Simulation summary

gaseous MoOCl(OtBu) (name: (tert-butoxo)chlorooxomolybdenum) was studied in binary-encounter-Bethe (BEB) theory on G0W0 levels//ωB97X-D3(BJ) (remark: not checked against measurements), where its total electron-impact ionization cross section at 10 eV equals 0.167 Å², its total electron-impact ionization cross section at 12 eV equals 0.644 Å², its total electron-impact ionization cross section at 15 eV equals 2.84 Å², its total electron-impact ionization cross section at 20 eV equals 7.87 Å², its total electron-impact ionization cross section at 30 eV equals 15.1 Å² and its total electron-impact ionization cross section at 50 eV equals 21.1 Å². Within binary-encounter-Bethe (BEB) theory on G0W0 levels//ωB97X-D3(BJ), gaseous AlCl(OH) (name: chloro(hydroxo)aluminium) (remark: not checked against measurements) is found to have a total electron-impact ionization cross section at 10 eV of 0.153 Å², a total electron-impact ionization cross section at 12 eV of 0.397 Å², a total electron-impact ionization cross section at 15 eV of 1.54 Å², a total electron-impact ionization cross section at 20 eV of 3.55 Å², a total electron-impact ionization cross section at 30 eV of 6.13 Å² and a total electron-impact ionization cross section at 50 eV of 8.10 Å². gaseous Fe(NO)2 (name: dinitrosyliron) was studied in binary-encounter-Bethe (BEB) theory on G0W0 levels//ωB97X-D3(BJ) (remark: not checked against measurements; spin-contaminated), where its total electron-impact ionization cross section at 10 eV equals 0.218 Å², its total electron-impact ionization cross section at 12 eV equals 0.696 Å², its total electron-impact ionization cross section at 15 eV equals 1.52 Å², its total electron-impact ionization cross section at 20 eV equals 3.27 Å², its total electron-impact ionization cross section at 30 eV equals 6.19 Å² and its total electron-impact ionization cross section at 50 eV equals 9.03 Å². Within binary-encounter-Bethe (BEB) theory on G0W0 levels//ωB97X-D3(BJ), gaseous GaBrI (name: bromoiodogallium) (remark: not checked against measurements) is found to have a total electron-impact ionization cross section at 10 eV of 0.164 Å², a total electron-impact ionization cross section at 12 eV of 1.35 Å², a total electron-impact ionization cross section at 15 eV of 3.87 Å², a total electron-impact ionization cross section at 20 eV of 7.20 Å², a total electron-impact ionization cross section at 30 eV of 10.8 Å² and a total electron-impact ionization cross section at 50 eV of 13.0 Å². gaseous ZnMe(OiPr) (name: isopropoxo(methyl)zinc) was studied in binary-encounter-Bethe (BEB) theory on Hartree-Fock orbitals with an ωB97M-V threshold (remark: not checked against measurements), where its total electron-impact ionization cross section at 10 eV equals 0.0821 Å². Within binary-encounter-Bethe (BEB) theory on G0W0 levels//ωB97X-D3(BJ), gaseous LaCl2(NiPr2) (name: dichloro(diisopropylamido)lanthanum) (remark: not checked against measurements) is found to have a total electron-impact ionization cross section at 10 eV of 0.351 Å², a total electron-impact ionization cross section at 12 eV of 1.75 Å², a total electron-impact ionization cross section at 15 eV of 5.67 Å², a total electron-impact ionization cross section at 20 eV of 13.0 Å², a total electron-impact ionization cross section at 30 eV of 23.1 Å² and a total electron-impact ionization cross section at 50 eV of 31.2 Å². gaseous PI (name: phosphorus monoiodide) was studied in binary-encounter-Bethe (BEB) theory on G0W0 levels//ωB97X-D3(BJ) (remark: not checked against measurements), where its total electron-impact ionization cross section at 10 eV equals 0.259 Å², its total electron-impact ionization cross section at 12 eV equals 1.12 Å², its total electron-impact ionization cross section at 15 eV equals 3.06 Å², its total electron-impact ionization cross section at 20 eV equals 5.49 Å², its total electron-impact ionization cross section at 30 eV equals 8.22 Å² and its total electron-impact ionization cross section at 50 eV equals 9.57 Å². Within binary-encounter-Bethe (BEB) theory on G0W0 levels//ωB97X-D3(BJ), gaseous Ti(OMe)4(SMe2) (name: (dimethyl sulfide)tetramethoxotitanium) (remark: not checked against measurements) is found to have a total electron-impact ionization cross section at 10 eV of 0.242 Å², a total electron-impact ionization cross section at 12 eV of 1.79 Å², a total electron-impact ionization cross section at 15 eV of 4.93 Å², a total electron-impact ionization cross section at 20 eV of 12.5 Å², a total electron-impact ionization cross section at 30 eV of 23.4 Å² and a total electron-impact ionization cross section at 50 eV of 32.5 Å². gaseous SiMe2F (name: fluorodimethylsilicon) was studied in binary-encounter-Bethe (BEB) theory on G0W0 levels//ωB97X-D3(BJ) (remark: not checked against measurements), where its total electron-impact ionization cross section at 10 eV equals 0.223 Å², its total electron-impact ionization cross section at 12 eV equals 0.511 Å², its total electron-impact ionization cross section at 15 eV equals 1.22 Å², its total electron-impact ionization cross section at 20 eV equals 3.51 Å², its total electron-impact ionization cross section at 30 eV equals 6.91 Å² and its total electron-impact ionization cross section at 50 eV equals 9.74 Å². gaseous CuCl(SMe2) (name: chloro(dimethyl sulfide)copper) was studied in binary-encounter-Bethe (BEB) theory on G0W0 levels//ωB97X-D3(BJ) (remark: not checked against measurements), where its total electron-impact ionization cross section at 10 eV equals 0.207 Å², its total electron-impact ionization cross section at 12 eV equals 1.01 Å², its total electron-impact ionization cross section at 15 eV equals 2.51 Å², its total electron-impact ionization cross section at 20 eV equals 5.53 Å², its total electron-impact ionization cross section at 30 eV equals 10.3 Å² and its total electron-impact ionization cross section at 50 eV equals 14.8 Å². Within binary-encounter-Bethe (BEB) theory on G0W0 levels//ωB97X-D3(BJ), gaseous PH2(OtBu) (name: (tert-butoxy)phosphine) (remark: not checked against measurements) is found to have a total electron-impact ionization cross section at 10 eV of 0.0629 Å², a total electron-impact ionization cross section at 12 eV of 0.567 Å², a total electron-impact ionization cross section at 15 eV of 2.15 Å², a total electron-impact ionization cross section at 20 eV of 6.04 Å², a total electron-impact ionization cross section at 30 eV of 11.8 Å² and a total electron-impact ionization cross section at 50 eV of 16.5 Å². Within binary-encounter-Bethe (BEB) theory on G0W0 levels//ωB97X-D3(BJ), gaseous GeEtCl (name: chloro(ethyl)germanium) (remark: not checked against measurements) is found to have a total electron-impact ionization cross section at 10 eV of 0.217 Å², a total electron-impact ionization cross section at 12 eV of 0.758 Å², a total electron-impact ionization cross section at 15 eV of 2.54 Å², a total electron-impact ionization cross section at 20 eV of 5.81 Å², a total electron-impact ionization cross section at 30 eV of 10.1 Å² and a total electron-impact ionization cross section at 50 eV of 13.1 Å². Within binary-encounter-Bethe (BEB) theory on Hartree-Fock orbitals with an ωB97M-V threshold, gaseous iPrCp (name: isopropylcyclopentadienyl radical) (remark: not checked against measurements; its ionization threshold is unsure) is found to have a total electron-impact ionization cross section at 10 eV of 0.607 Å² and a total electron-impact ionization cross section at 12 eV of 1.24 Å². gaseous SeF2 (name: selenium difluoride) was studied in binary-encounter-Bethe (BEB) theory on G0W0 levels//ωB97X-D3(BJ) (remark: not checked against measurements), where its total electron-impact ionization cross section at 10 eV equals 0.00444 Å², its total electron-impact ionization cross section at 12 eV equals 0.263 Å², its total electron-impact ionization cross section at 15 eV equals 0.626 Å², its total electron-impact ionization cross section at 20 eV equals 1.63 Å², its total electron-impact ionization cross section at 30 eV equals 3.44 Å² and its total electron-impact ionization cross section at 50 eV equals 5.20 Å². Within binary-encounter-Bethe (BEB) theory on G0W0 levels//ωB97X-D3(BJ), gaseous SnF(OH)2 (name: fluorodihydroxotin) (remark: not checked against measurements) is found to have a total electron-impact ionization cross section at 10 eV of 0.00689 Å², a total electron-impact ionization cross section at 12 eV of 0.131 Å², a total electron-impact ionization cross section at 15 eV of 0.812 Å², a total electron-impact ionization cross section at 20 eV of 2.57 Å², a total electron-impact ionization cross section at 30 eV of 5.25 Å² and a total electron-impact ionization cross section at 50 eV of 7.77 Å². gaseous VI2 (name: vanadium diiodide) was studied in binary-encounter-Bethe (BEB) theory on G0W0 levels//ωB97X-D3(BJ) (remark: not checked against measurements), where its total electron-impact ionization cross section at 10 eV equals 0.0309 Å², its total electron-impact ionization cross section at 12 eV equals 1.80 Å², its total electron-impact ionization cross section at 15 eV equals 4.76 Å², its total electron-impact ionization cross section at 20 eV equals 8.32 Å², its total electron-impact ionization cross section at 30 eV equals 12.4 Å² and its total electron-impact ionization cross section at 50 eV equals 14.5 Å². gaseous Ni(OH)(dmap) (name: (1-dimethylamino-2-propoxo)(hydroxo)nickel) was studied in binary-encounter-Bethe (BEB) theory on Hartree-Fock orbitals with an ωB97M-V threshold (remark: not checked against measurements; its ionization threshold is unsure), where its total electron-impact ionization cross section at 10 eV equals 0.0801 Å², its total electron-impact ionization cross section at 12 eV equals 0.371 Å², its total electron-impact ionization cross section at 15 eV equals 1.67 Å², its total electron-impact ionization cross section at 20 eV equals 5.30 Å², its total electron-impact ionization cross section at 30 eV equals 11.4 Å² and its total electron-impact ionization cross section at 50 eV equals 17.4 Å². gaseous BF2(OH2) (name: aquadifluoroboron) was studied in binary-encounter-Bethe (BEB) theory on G0W0 levels//ωB97X-D3(BJ) (remark: not checked against measurements), where its total electron-impact ionization cross section at 10 eV equals 0.162 Å², its total electron-impact ionization cross section at 12 eV equals 0.332 Å², its total electron-impact ionization cross section at 15 eV equals 0.548 Å², its total electron-impact ionization cross section at 20 eV equals 1.48 Å², its total electron-impact ionization cross section at 30 eV equals 3.48 Å² and its total electron-impact ionization cross section at 50 eV equals 5.56 Å². Within binary-encounter-Bethe (BEB) theory on G0W0 levels//ωB97X-D3(BJ), gaseous Ga(EtCp) (name: (ethylcyclopentadienyl)gallium) (remark: not checked against measurements) is found to have a total electron-impact ionization cross section at 10 eV of 0.770 Å², a total electron-impact ionization cross section at 12 eV of 1.94 Å², a total electron-impact ionization cross section at 15 eV of 4.37 Å², a total electron-impact ionization cross section at 20 eV of 9.01 Å², a total electron-impact ionization cross section at 30 eV of 15.5 Å² and a total electron-impact ionization cross section at 50 eV of 20.5 Å². Within binary-encounter-Bethe (BEB) theory on G0W0 levels//ωB97X-D3(BJ), gaseous Ge(OH)(iPr-amd) (name: (N,N'-diisopropylacetamidinato)(hydroxo)germanium) (remark: not checked against measurements) is found to have a total electron-impact ionization cross section at 10 eV of 0.672 Å², a total electron-impact ionization cross section at 12 eV of 1.74 Å², a total electron-impact ionization cross section at 15 eV of 4.83 Å², a total electron-impact ionization cross section at 20 eV of 12.0 Å², a total electron-impact ionization cross section at 30 eV of 22.3 Å² and a total electron-impact ionization cross section at 50 eV of 30.9 Å². Within binary-encounter-Bethe (BEB) theory on G0W0 levels//ωB97X-D3(BJ), gaseous CH2I (name: iodomethyl radical) (remark: not checked against measurements) is found to have a total electron-impact ionization cross section at 10 eV of 0.164 Å², a total electron-impact ionization cross section at 12 eV of 0.928 Å², a total electron-impact ionization cross section at 15 eV of 2.30 Å², a total electron-impact ionization cross section at 20 eV of 4.30 Å², a total electron-impact ionization cross section at 30 eV of 6.80 Å² and a total electron-impact ionization cross section at 50 eV of 8.32 Å². gaseous GaFCl (name: chlorofluorogallium) was studied in binary-encounter-Bethe (BEB) theory on G0W0 levels//ωB97X-D3(BJ) (remark: not checked against measurements), where its total electron-impact ionization cross section at 10 eV equals 0.0123 Å², its total electron-impact ionization cross section at 12 eV equals 0.145 Å², its total electron-impact ionization cross section at 15 eV equals 0.888 Å², its total electron-impact ionization cross section at 20 eV equals 2.52 Å², its total electron-impact ionization cross section at 30 eV equals 4.71 Å² and its total electron-impact ionization cross section at 50 eV equals 6.69 Å². Within binary-encounter-Bethe (BEB) theory on G0W0 levels//ωB97X-D3(BJ), gaseous TiCl3(NHtBu) (name: (tert-butylamido)trichlorotitanium) (remark: not checked against measurements) is found to have a total electron-impact ionization cross section at 10 eV of 0.00813 Å², a total electron-impact ionization cross section at 12 eV of 0.365 Å², a total electron-impact ionization cross section at 15 eV of 3.47 Å², a total electron-impact ionization cross section at 20 eV of 9.92 Å², a total electron-impact ionization cross section at 30 eV of 18.8 Å² and a total electron-impact ionization cross section at 50 eV of 25.9 Å². gaseous Zr(iPr)Cl3 (name: trichloro(isopropyl)zirconium) was studied in binary-encounter-Bethe (BEB) theory on G0W0 levels//ωB97X-D3(BJ) (remark: not checked against measurements), where its total electron-impact ionization cross section at 10 eV equals 0.0649 Å², its total electron-impact ionization cross section at 12 eV equals 0.373 Å², its total electron-impact ionization cross section at 15 eV equals 3.23 Å², its total electron-impact ionization cross section at 20 eV equals 8.96 Å², its total electron-impact ionization cross section at 30 eV equals 16.6 Å² and its total electron-impact ionization cross section at 50 eV equals 22.4 Å².